Formula, Symmetry, Method, Electric field gradient Vzz at Y [×10²¹ V/m²], EFG asymmetry parameter η at the Y site, Electric field gradient Vzz at Co [×10²¹ V/m²], EFG asymmetry parameter η at the Co site, Absolute value of eQV_zz/h at the cobalt nucleus [MHz], Highest Co NQR frequency [MHz]
B6Co2NiY2, Cmmm, r2SCAN meta-GGA, 5.47, 0.71, 1.35, 0.43, 13.7, 2.87